DFT results

When a neutral Si vacancy in BeAg2SiTe4 (space group I-4) (Si-rich chemical potentials) is calculated with r2SCAN+rVV10, the total magnetic moment change ΔM is 0.0 Bohr magnetons.
When a neutral Sn vacancy in Sn7TiO16 (space group Immm) (Wyckoff position 4i (0, 0, 0.25), Sn-rich limit) is calculated with r2SCAN meta-GGA, the total magnetic moment change ΔM is 0.0 Bohr magnetons.